DFT results

We ran HISS + transition-state theory with a kT/h prefactor on a Si dangling bond (backed by three Si, a centre of the Pb family) near the interface of SiO2 on Si0.75Ge0.25(110) strained to Si (0.9 Å into the Si0.75Ge0.25 from interface 1, total charge 0, reaction: Si-H + H2O → Si-OH + H2) (remark: one path at one site in one model; not checked against measurements) and found that its log10 kf (kf in s⁻¹, ZPE-corrected) at 125 °C is -6.6, its log10 kf (kf in s⁻¹, ZPE-corrected) at 400 °C is 1.6, its log10(k_reverse [s⁻¹]) at 125 °C, incl. ZPE is -13.0 and its log10(k_reverse [s⁻¹]) at 400 °C, incl. ZPE is -2.2.